First-principles data

- Ga2PSb in I-42d: r2SCAN wavenumber of the lowest-lying optical phonon at the Brillouin zone centre (negative if imaginary) 74.98 cm-1, mean phonon thermal conductivity κ_ph at a temperature of 300 K 27.09 W m-1 K-1, lattice thermal conductivity perpendicular to the c axis at 300 K 27.86 W m-1 K-1, phonon thermal conductivity along the c-axis at 300 K 25.57 W m-1 K-1, lattice thermal conductivity (κ_xx + κ_yy + κ_zz)/3 at 300 K with one isotope per element 28.21 W m-1 K-1